Computed values

| Formula | Symmetry | System | Method | Remark | Zirconium-91 principal hyperfine coupling (smallest in magnitude) [MHz] | ⁹¹Zr principal hyperfine coupling constant of intermediate magnitude [MHz] | ⁹¹Zr principal hyperfine coupling constant of largest magnitude [MHz] |
|---|---|---|---|---|---|---|---|
| monoclinic ZrO₂ | - | point defect Si_Zr, charge -1, spin 1/2, about C1 symmetry, nucleus: Zr with 7 O at 2.04 to 2.28 Å, 3.46 Å from the atom with the most spin | HSE06 hybrid DFT | the isotropic part is numerically unsure by about 3 MHz; the isotropic part lacks core polarization | -6.80 | -7.37 | -10.6 |
| HfZrO4 | Pc | F on O's site, polar orthorhombic phase, Hf and Zr in alternate (001) planes, charge 0, spin 1/2, on the O site with 1 Hf and 2 Zr at a mean 2.11 Å, about C1 symmetry, nucleus: Zr with 6 O at 2.11 to 2.39 Å and 1 F at 2.20 Å, with the most spin | HSE06 hybrid DFT | hardly checked against measurements for such a metal; much of the isotropic part may be the PAW potential's error; the isotropic part is numerically unsure by about 3 MHz; the orbital term is left out, and may be large; the isotropic part lacks core polarization | 61.7 | 90.7 | 114 |